Computed values

compound & space group & case & theory & remark & result \\
\hline
zinc-blende gallium(III) phosphide & F$\bar{4}$3m, No. 216 & vacancy–O complex (v$_{\mathrm{Ga}}$–O$_{\mathrm{P}}$), charge -2, atom: Ga with 1 O at 1.99 Å and 3 P at 2.38 to 2.40 Å, 2.0 Å from the defect & DFT-r2SCAN & - & net Bader charge on Ga in the ground state 1.03 e; Ga Bader charge variation ΔQ with respect to the perfect lattice 0.23 e \\
α-cristobalite SiO2(101) with 4.9 single silanols per nm² & - & band of the rock of CH3 bonded to N (mixed with the antisymmetric deformation of CH3 bonded to N; the highest in wavenumber of 3 such; 3 modes per cell) at the reacting site after the step Mg-O-H* + Hf(NMe2)4 → Mg-O-Hf(NMe2)3* + HNMe2 (earlier: MgCp2 binds at O-H and loses Cp as CpH, then H2O replaces the grafted group's Cp with OH, releasing CpH), 1.6 nm² cell & r2SCAN+rVV10 & such values missed their lab check in r2SCAN+rVV10; the product may have lower forms & intensity-weighted harmonic frequency ΣI_iω_i/ΣI_i 1275 cm^-1 \\
aluminium arsenide & F$\bar{4}$3m, No. 216 & Be_Al at the As core of the 30° Shockley partial dislocation, Burgers vector 1/6⟨112⟩, line along ⟨110⟩, glide plane (111), core structure: glide set, with its core atoms paired along the line, one defect per 16.1 Å of line & DFT-r2SCAN & - & nearest-neighbor distance of Be at the dislocation core, charge state -1 2.25 Å; Loewdin partial charge of the beryllium atom at the dislocation core, for overall defect charge -1 1.38 e; distance of the lowest-energy site from the dislocation core centre, charge state -1 2.0 Å; excess Voronoi volume of its most stable site in the clean dislocation core, for charge state -1 -0.8 % \\
Si(110), with one H on each top Si atom & - & etch step (*Si)(*SiH)2SiF + H2O2(g) → (*SiH)2SiF(OH) + *Si(OH) (H2O2 breaking the Si-Si back bond), 1.25 nm² cell & HSE06-D3(BJ)//r2SCAN+rVV10 & not checked against measurements & E$_{rxn}$ (product minus isolated reactants) -4.62 eV \\
H atom adsorbed on the Al-terminated NiAl(100) surface & - & - & optB88-vdW//rev-vdW-DF2 & the same calculation in rev-vdW-DF2 missed its lab check & formation energy referenced to gas-phase H$_2$ -0.56 eV \\
rhombohedral YOF & R-3m & Re on Y's site & DFT-HSE06 & - & closest rhenium–oxygen distance, charge state -2 1.99 Å; Re dopant offset from the lattice site at q = -2 1.13 Å; closest rhenium–oxygen distance, charge state -3 2.06 Å; Re dopant offset from the lattice site at q = -3 1.22 Å; closest rhenium–oxygen distance, charge state -4 2.13 Å; Re dopant offset from the lattice site at q = -4 1.34 Å \\
hydroxylated monoclinic ZrO2(-111), with 4.5 bridging OH per nm² & - & C atom (bonded to H, 2 C and Zr; one of 2 alike) of intact adsorbed ZrCp(NMe2)3, coverage 0.75 per nm² & PBEsol ΔSCF on r2SCAN+rVV10 geometries & its lab check passed, but had no case like this; partly dissociated, with a bond stretched by over 18%; a bond of the surface opens & C 1s BE (vs. E$_{vac}$ of the adsorbate-free surface, one-point calibration to experiment) 288.41 eV \\
O-site F dopant in a-InGaZnO$_4$ & - & at the oxygen site bound to gallium at 1.85 and 1.86 Å and to zinc at 2.11 Å before defect formation & DFT-r2SCAN & a learned potential made the glass; not checked against measurements; one site in one model & Fermi level, counted upwards from the conduction band minimum, at which the ion takes two electrons and parts into a neutral O vacancy and a distant ion (charge +1) 0.61 eV \\